Compound & System & Theory & Remark & Result \\
\hline
hydroxylated rutile SnO2(110), with 4.7 terminal OH and 4.7 bridging OH per nm² & reaction O-[C3H9Si]* + MoCl5 → O-MoCl4* + [C3H9Si]Cl at a full inhibitor layer of (dimethylamino)trimethylsilane (bound by SiMe3(NMe2) + H* → SiC3H9* + C2H7N; 2.3 per nm²), less one molecule per cell,, 1.29 nm² cell & HSE06-D3(BJ)//r2SCAN+rVV10 & not checked against measurements; a higher saddle may lie on the way; an unconfirmed saddle; sensitive to the slab's thickness & apparent activation energy relative to the separated reactants 2.29 eV; activation barrier relative to the adsorbed state 3.88 eV \\
α-cristobalite SiO$_{2}$(101) slab terminated with NH$_{2}$ at 4.9 groups/nm² & tetrakis(ethylmethylamido)hafnium adsorbed, 1.63 nm² cell & HSE06-D3(BJ)//r2SCAN+rVV10 & not checked against measurements; the slab has a lower form; the surface is metastable, as it has a lower form & E$_{ads}$ of the molecule (negative = bound) -0.96 eV \\
a-Ta$_{2}$O$_{5}$ with an OH site density of 4.7 sites/nm² & H2O adsorbed on a full inhibitor layer of ethanol (bound by EtOH + OH* → C2H5O* + H2O; 4.7 per nm²), 1.27 nm² cell & transition-state theory on HSE06-D3(BJ)//r2SCAN+rVV10 & r2SCAN+rVV10 missed its lab check on layers' densities and losses; one patch of a glass that a learned potential made; the slab has a lower form & Arrhenius activation energy for molecular desorption (250 °C) 0.43 eV; base-10 logarithm of the rate constant for desorption of the intact molecule in s⁻¹ at 150 °C 11.2; base-10 logarithm of the rate constant for desorption of the intact molecule in s⁻¹ at 250 °C 12.2; base-10 logarithm of the rate constant for desorption of the intact molecule in s⁻¹ at 350 °C 12.9 \\
bare Ru(0001) & bis(cyclopentadienyl)cobalt adsorbed on a full inhibitor layer of acetic acid (bound by AcOH → C2H3O2* + ½ H2; 7.6 per nm²), 1.57 nm² cell, gas at 10 Pa & transition-state theory on r2SCAN+rVV10 & not checked against measurements; with estimated vibrations & log10 of the fractional coverage of physisorbed or chemisorbed intact molecules in equilibrium with the gas at 250 °C, not counting reactions -9.8 \\
disordered RuO$_{2}$ layer on Ru(0001), with 3.8 OH per nm² (a model of ruthenium's native oxide) & reaction Ru(chd)(CO)3 → Ru(CO)3* + chd* (Ru(chd)(CO)3 = tricarbonyl(1,3-cyclohexadiene)ruthenium), 1.57 nm² cell, gas at 10 Pa & transition-state theory on rev-vdW-DF2//r2SCAN+rVV10 & this method missed its lab check on sticking probabilities; a by-product's leaving isn't counted; a lower, reacted state exists; its electronic state is in doubt; one patch of a glass that a learned potential made; the product can fall back, so it assumes a further step that takes 1 s; the saddle may be that of another motion; with estimated vibrations & log10 of the net rate per site in s⁻¹ at 150 °C, ignoring competing reactions -13.5; log10 of the net rate per site in s⁻¹ at 250 °C, ignoring competing reactions -12.3; log10 of the net rate per site in s⁻¹ at 350 °C, ignoring competing reactions -12.8; log10 of the net rate per site in s⁻¹ at 450 °C, ignoring competing reactions -13.3 \\
bare Cu(111) & reaction [C4H7O2]* + HfCl4 → Cl* + [C4H7O2]HfCl3* at a full inhibitor layer of butanoic acid (bound by nPrCOOH → C4H7O2* + ½ H2; 6.1 per nm²), 1.48 nm² cell & r2SCAN+rVV10 & not checked against measurements; the top may be a constrained point on the way into the layer & apparent activation energy relative to the separated reactants 1.04 eV \\
hydroxylated monoclinic ZrO2(-111), with 4.5 bridging OH per nm², carrying the product of O-H* + Ru(PhEt)(Et-chd) → O-Ru(PhEt)(Et-chd·H)* & reaction Ru(PhEt)(Et-chd·H)* + H2 → RuH(PhEt)(Et-chd·H)* + H* (with that H on an atom that held the fragment), 1.33 nm² cell & r2SCAN+rVV10 & not checked against measurements; a higher saddle may lie on the way; a lower path may exist; an unconfirmed saddle; the reference surface relaxed to a lower form; the surface rearranged as it relaxed & apparent activation energy relative to the separated reactants 0.88 eV \\
bare TiN(100) surface & dicarbonyl(cyclopentadienyl)(ethyl)ruthenium adsorbed on a full inhibitor layer of bis(dimethylamino)dimethylsilane (bound by SiMe2(NMe2)2 → SiC4H12N* + C2H6N*; 1.1 per nm²), 1.78 nm² cell, gas at 10 Pa & transition-state theory on rev-vdW-DF2//r2SCAN+rVV10 & not checked against measurements; its electronic state is in doubt; with estimated vibrations & log10 of the fractional coverage of physisorbed or chemisorbed intact molecules in equilibrium with the gas at 250 °C, not counting reactions -8.2 \\
amorphous Al2O3 with 7.2 OH per nm² & WOCl4 adsorbed on a full inhibitor layer of (dimethylamino)trimethylsilane (bound by SiMe3(NMe2) + H* → SiC3H9* + C2H7N; 2.7 per nm²), less one molecule per cell,, 1.11 nm² cell, gas at 10 Pa & transition-state theory on ωB97M-V//r2SCAN+rVV10 & not checked against measurements; one patch of a glass that a learned potential made; the adsorbed precursor has a lower state, perhaps behind a barrier; the slab has a lower form; with estimated vibrations & log10 of the fractional coverage of physisorbed or chemisorbed intact molecules in equilibrium with the gas at 400 °C, not counting reactions -3.0 \\
bare Co(0001) & reaction C4H10O3P* → C4H10O2P* + O* at a full inhibitor layer of butylphosphonic acid (bound by BuPO3H2 → PC4H10O3* + ½ H2; 5.4 per nm²), 1.47 nm² cell & r2SCAN+rVV10 & this method missed its lab check on layers' densities and losses & barrier height 1.66 eV \\
bare W(110) surface & AlCl3 adsorbed on a full inhibitor layer of butanethiol (bound by BuSH → C4H9S* + ½ H2; 6.1 per nm²), less one molecule per cell,, 1.48 nm² cell & optB88-vdW//r2SCAN+rVV10 & not checked against measurements; it binds more strongly between the inhibitors; the reference layer relaxed to a lower form & E$_{ads}$ of the molecule (negative = bound) -0.57 eV \\
Mo(110), with half a layer of O in threefold hollows (2×1) & reaction C4H9S* → C4H8 + S* + H* at a full inhibitor layer of butanethiol (bound by BuSH → C4H9S* + ½ H2; 5.0 per nm²), 1.82 nm² cell & optB88-vdW//r2SCAN+rVV10 & r2SCAN+rVV10 missed its lab check on layers' densities and losses & barrier height 1.35 eV; reaction energy with products adsorbed 0.29 eV; reaction energy with products at infinite separation 1.19 eV; gaseous product desorption energy 0.90 eV \\
a-MoO$_{3}$:OH (4.1 nm⁻², Mo native-oxide model) after MoO$_{2}$Br$_{2}$ chemisorption, O-H* + MoO$_{2}$Br$_{2}$ → O-MoO$_{2}$Br* + HBr & reaction MoO2Br* + H2 → MoHO2* + HBr, 1.46 nm² cell, gas at 10 Pa & transition-state theory on ωB97M-V//r2SCAN+rVV10 & not checked against measurements; one patch of a glass that a learned potential made; the precursor's own reaction is doubtful & log k$_{b}$ (base 10, backward reaction, s⁻¹) at 250 °C 8.1; E$_{A}$ (Arrhenius) for volatile product desorption at 250 °C 0.23 eV; log10 of the desorption rate constant of the gaseous product in s⁻¹ at 250 °C 12.6 \\
bare TiC(100) & reaction MoOCl4 → MoCl4* + O*, 1.21 nm² cell, gas at 10 Pa & transition-state theory on r2SCAN+rVV10 & this method missed its lab check on sticking probabilities; with estimated vibrations & log10 of the net rate per site in s⁻¹ at 150 °C, ignoring competing reactions -8.1; log10 of the net rate per site in s⁻¹ at 250 °C, ignoring competing reactions -4.1; log10 of the net rate per site in s⁻¹ at 350 °C, ignoring competing reactions -1.4; log10 of the net rate per site in s⁻¹ at 450 °C, ignoring competing reactions 0.6 \\
2×1-reconstructed Ge(100) with both atoms of each dimer terminated by one H apiece & reaction MoOCl4 → MoOCl3* + Cl*, 1.28 nm² cell & rev-vdW-DF2//r2SCAN+rVV10 & r2SCAN+rVV10 missed its lab check on barriers; an electron probably moves on adsorption; the saddle may be that of another motion & activation barrier relative to the adsorbed state 0.87 eV \\
hydroxylated m-HfO$_{2}$(-111) (2.3 terminal OH/nm², 2.3 bridging OH/nm²) & reaction MoO2Cl2 → MoO2Cl* + Cl* at a full inhibitor layer of (dimethylamino)trimethylsilane (bound by SiMe3(NMe2) + H* → SiC3H9* + C2H7N; 3.1 per nm²), 1.31 nm² cell & optB88-vdW//r2SCAN+rVV10 & not checked against measurements; in the adsorbed product the ligand only bridges to the surface & reaction energy before product desorption, relative to the separated reactants -0.40 eV \\